Computed values

Formula & Space group & System & Theory & Remark & Result \\
\hline
amorphous InGaZnO4 of low density (5.24 g/cm³) & - & O atom (bonded to 2 Ga and 1 Zn at 1.82 to 2.07 Å), defect-free, quenched sample 4 & HSE06 on r2SCAN geometries & such values missed their lab check; a learned potential made the glass & ¹⁷O quadrupole coupling C_Q (eQV_zz/h) 3.67 MHz \\
F⁻ attack on a SiF$_3$-GeH$_3$ cluster representing SiGe with Si–Ge bond rupture in aqueous medium & - & associative pathway, 3 additional explicit waters, etchant concentration 1 mol/L & DLPNO-CCSD(T)/CBS//B3LYP-D4 plus ωB97M-V/SMD solvation & this method missed its lab check & reactant-complex free energy at 25 °C, referenced to the free reactants 38.9 kJ mol⁻¹; ΔG of the first intermediate (adduct) vs. separated reactants at 25 °C -19.3 kJ mol⁻¹; ΔG(separated reactants → transition state 2) for forming the Si–O bond at 25 °C 3.3 kJ mol⁻¹; relative free energy at 25 °C of the adduct formed as the second intermediate, with the sum of the isolated reactants set to zero -3.0 kJ mol⁻¹; free energy at 25 °C of the third activated complex (cleavage of the Si-Ge bond) with the separated reactants taken as zero 32.2 kJ mol⁻¹; Gibbs free energy of intermediate 3 (bond cleaved, new group on the central atom) relative to the separated reactants at 25 °C 9.0 kJ mol⁻¹ \\
SiH$_3$* → SiH$_2$* + H* on the Si-terminated NiSi$_2$(111) surface & - & - & r2SCAN+rVV10//rev-vdW-DF2 & the same calculation in rev-vdW-DF2 missed its lab check & activation energy (E$_a$) relative to the adsorbed reactant state 0.82 eV \\
homonuclear pair of neutral selenium atoms in isolation & - & ΔE = E$_{pair}$ − ΣE_atom, lowest electronic state identified & scalar-relativistic Hartree-Fock & not checked against measurements & pair potential V(r) at r = 0.6 Å 1056.1 eV; pair potential V(r) at r = 0.7 Å 584.4 eV; pair potential V(r) at r = 0.8 Å 340.8 eV; pair potential V(r) at r = 0.9 Å 210.8 eV; pair potential V(r) at r = 1 Å 136.0 eV; pair potential V(r) at r = 1.1 Å 89.46 eV \\
the gas-phase ligand exchange WCl6 + SiH2I2 → WCl5I + SiH2ClI & - & - & r2SCAN-D4//ωB97X-D3(BJ) & not checked against measurements & enthalpy change of the reaction at 298 K -1.7 kJ mol⁻¹ \\
gas-phase reaction MoCl4 + H2 → MoHCl3 + HCl & - & - & PBE0-D3(BJ) & - & modulus of the imaginary harmonic frequency of the transition structure 458 cm-1; interatomic distance of the breaking hydrogen-hydrogen bond in the transition structure 0.992 Å; TS Mo-Cl bond distance (cleaving bond) 2.541 Å; forming Cl-H bond length in the transition state 1.618 Å; forming Mo-H bond length in the transition state 1.789 Å \\
gas-phase dissociative electron attachment e⁻ + AlH2(nBu) → AlH(nBu)⁻ + H & - & - & r2SCAN-D4//ωB97X-D3(BJ) & not checked against measurements & thermochemical threshold at 0 K 2.62 eV \\
rutile TiO2 with 2 P for Ti and 2 N for O in 8 formula units & - & lowest arrangement found, stress-free, space group C2, the ideal rutile cell's axes a ≤ b & PBEsol on r2SCAN+rVV10 geometries & not checked against measurements; the rutile cell is partly reconstructed & a-axis Born effective charge averaged over the Ti atoms 4.79 e; average Z*$_{bb}$(Ti) 4.79 e; mean Z*$_{cc}$(Ti) 7.01 e; a-axis Born effective charge averaged over the P atoms 4.34 e; average Z*$_{bb}$(P) 4.34 e; mean Z*$_{cc}$(P) 4.26 e \\
4H-silicon carbide & P6$_3$mc, no. 186 & Ag interstitial, N↑ − N↓ equivalent to 1 μB at q = 0 and 0 μB at q = -1, higher-lying local minimum at q = 0 & HSE & one charge is never the lowest (negative U); from an extrapolated curve; such barriers missed their lab check, and real ones can be far lower & classical barrier for hole capture at charge state -1 (configuration-coordinate diagram) 1.82 eV \\
gallium nitride (GaN) & - & Si-for-N substitution, charge 0, Cs but nearly C3v symmetry, local vibrational mode: the 3rd highest of 3, in a phonon gap & r²SCAN & its lab check passed, but had no case like this & harmonic vibrational frequency shift on substituting ³⁰Si for the defect's ²⁸Si -7.2 cm-1 \\
Ru (0001), bare & - & reaction HfCp2Cl2 → Hf(C5H5)2Cl* + Cl* (HfCp2Cl2 = dichlorobis(cyclopentadienyl)hafnium) at a full inhibitor layer of aniline (bound by aniline → C6H6N* + ½ H2; 1.9 per nm²), less one molecule per cell,, at a gas pressure of 10 Pa, in a 1.57 nm² simulation cell & transition-state theory on r2SCAN+rVV10 & not checked against measurements; an unconfirmed saddle; with estimated vibrations & activation energy of the reaction from the adsorbed state, from the local Arrhenius slope at 250 °C 0.06 eV; log10 of the pre-exponential factor for the reaction from the adsorbed state in s⁻¹ at 250 °C 13.1; base-10 logarithm of the unimolecular rate constant from the adsorbed state in s⁻¹ at 250 °C 12.5; log10 of the backward rate constant (s⁻¹) at 250 °C 6.9; log10 γ (γ = reaction probability per collision) at 250 °C 0.0 \\
bare RuAl(110) & - & surface Ru atom (bonded to H, 6 Al and 4 Ru, and to C of the adsorbate; 0.1 Å above the adsorbate-free surface's top heavy atom; one of 3 alike) beside reacted (benzene)(1,3-cyclohexadiene)ruthenium (split into C12H13Ru (on Al and Ru) and H (on Ru)), coverage 1.00 per nm² & RPBE ΔSCF on r2SCAN+rVV10 geometries & its lab check passed, but had no case like this; other products may be lower & binding energy offset of the ruthenium 3d5/2 photoemission peak from the substrate's own peak 0.37 eV \\
transition state of the gas-phase ligand exchange RhCp(CO)2 + Al(CH3)3 → Rh(CH3)(CO)2 + Al(CH3)2Cp & - & singlet-state reaction & ωB97X-D3(BJ) & - & r(Rh–C) for the bond being broken 2.22 Å; breaking-bond Rh-C MBO 0.87; r(Al–C) for the bond being broken 2.29 Å; breaking-bond Al-C MBO 0.38; r(Rh–C) for the bond being formed 2.16 Å; MBO(Rh···C) for the bond being formed 0.72 \\
gallium arsenide (GaAs) & - & Sc-for-Ga substitution, charge state 0, 1×10²⁰ defects per cm³ & PBEsol (partly with r2SCAN force constants) + T-matrix and Boltzmann transport & the same calculation in r2SCAN missed its lab check; from a small supercell, whose images affect the defect strongly & avg. phonon-defect scattering rate (ΔM only, f = 0.5 THz) 0.0017 ns⁻¹; avg. phonon-defect scattering rate (ΔM only, f = 1 THz) 0.034 ns⁻¹; avg. phonon-defect scattering rate (ΔM only, f = 1.5 THz) 0.29 ns⁻¹; avg. phonon-defect scattering rate (ΔM only, f = 2 THz) 2.1 ns⁻¹; avg. phonon-defect scattering rate (ΔM only, f = 3 THz) 8.5 ns⁻¹; avg. phonon-defect scattering rate (ΔM only, f = 4 THz) 1.2 ns⁻¹ \\
gas-phase dissociative ionization e⁻ + Ru(C2Me2)(CO)4 → Ru(CO)4⁺ + MeC≡CMe + 2 e⁻ & - & C2Me2: 2-butyne & r2SCAN-D4//ωB97X-D3(BJ) & not checked against measurements & thermochemical threshold at 0 K 8.84 eV \\
a-SiO$_2$ slab carrying 1.4 free OH per nm² of surface & - & etch step (*O)3Si(OH) + HF(g) → (*O)2SiF(OH) + *OH (HF breaking the Si-O back bond, with a neighbouring group of the surface as the proton's relay), scission of the 1.63 Å bond at the Si with starting Si-O bonds of 1.62, 1.63, 1.65 and 1.66 Å, in-plane cell area 1.45 nm² & transition-state theory on HSE06-D3(BJ)//r2SCAN+rVV10 with a ωB97M-V cluster correction & r2SCAN+rVV10 missed its lab check on barriers; one patch of a glass that a learned potential made; one site of one small amorphous model; other bonds change too; the surface is metastable, as it has a lower form & decadic logarithm of the barrier-crossing frequency per vacant site in s⁻¹ from the gas at 1 Torr and 25 °C -16.4; decadic logarithm of the barrier-crossing frequency per vacant site in s⁻¹ from the gas at 1 Torr and 250 °C -8.5; decadic logarithm of the barrier-crossing frequency per vacant site in s⁻¹ from the gas at 1 Torr and 600 °C -4.2; log10(k/s⁻¹) for barrier crossing from the adsorbed state at 25 °C -11.7; log10(k/s⁻¹) for barrier crossing from the adsorbed state at 250 °C -1.6; log10(k/s⁻¹) for barrier crossing from the adsorbed state at 600 °C 3.7 \\
first intermediate in the cleavage of the Ga–Sb bond of the GaSb cluster model GaCl$_2$(H$_2$O)-SbH$_2$ by HCl in aqueous solution & - & 3 further explicit waters, etchant at 1 mol/L, its parts already together, a path on which the metal first binds the new group; at this point: with the bond whole and a new group other than water on the metal & B3LYP-D4/C-PCM & - & distance between the central Ga and the leaving Sb 2.635 Å \\
aluminum arsenide (AlAs) & - & Fe-for-Al substitution, under the most favourable growth conditions for the dopant, Δμ_Fe = 0 eV and Δμ_Al = -1.03 eV relative to the elemental phases & r2SCAN with HSE06 band edges & not checked against measurements & formation energy at the VBM for charge state 0 0.99 eV; formation energy at the VBM for charge state -1 2.23 eV; formation energy at the VBM for charge state -2 4.69 eV; defect formation energy at mid-gap 0.99 eV \\
gas-phase abstraction Si(CH3)3(N(CH3)2) + H → Si(CH2)(CH3)2(N(CH3)2) + H2 & - & - & PBE0-D3(BJ)//ωB97X-D3(BJ) & the same calculation in ωB97M-V missed its lab check on activation energies & activation enthalpy ΔH‡ at 298 K for the doublet pathway from isolated reactants 22.0 kJ mol⁻¹ \\
the aqueous cleavage of the Al-O bond of Al(OH)F(H2O)-OAl(OH)2(H2O) (a cluster model of Al2O3) by acid hydrolysis with H3O⁺ & - & 3 further explicit waters, etchant at 1 mol/L, hydrolysis & LC-ωPBE-D3(BJ)/SMD//B3LYP-D4 & this method missed its lab check; the metal has fewer neighbors than in many solids, so may react far more easily than its film; the metal may hold too few waters; ωB97M-V's barriers on metals are below measured ones; forms with a further bridge, which can be much lower, were left out & Gibbs free energy of activation ΔG‡ at 25 °C for the greatest climb from the reactants or any previously reached minimum 61.0 kJ mol⁻¹; base-10 logarithm of the per-bond Eyring rate in s⁻¹ at 25 °C and an etchant concentration of 1 mol L⁻¹ 2.1 \\
α′-Ag3In & Pm-3m & r2SCAN structure & r2SCAN+SOC & - & ⟨v$_F$⟩ 13.6 ×10⁵ m/s \\
tetragonal tantalum trialuminide (TaAl$_3$) & I4/mmm, no. 139 & D022 structure, in shear on (010) along [100], other stresses relaxed & r²SCAN & not checked against measurements & engineering shear strain γ at the ideal shear strength 24.5 % \\
germanium (Ge) & - & substitutional Sn complexed with a single vacancy, at the measured lattice, charge -2, atom: Sn with 6 Ge at 2.84 to 2.85 Å, part of the defect & r2SCAN ΔSCF & such values missed their lab check, which had only other elements; one k-point can split like atoms by about 0.3 eV; less sure, as charge may have moved towards the hole & Sn 3d binding energy minus that of tin substituting for germanium in charge state 0 -0.35 eV; final-state relaxation contribution to the Sn 3d BE shift (reference: Sn on the Ge sublattice at charge 0) -0.12 eV \\
the reaction Si2H6* → 2 SiH3* on Si-terminated Mo5Si3(110) & - & - & rev-vdW-DF2 & it probably has a faster way to split; a reactant or product has no intact minimum & r‡(Si–Si), breaking bond 3.09 Å; imaginary frequency of the transition state (magnitude, rigid slab) 151 cm-1; net Bader charge of the adsorbate at the transition state -0.46 e \\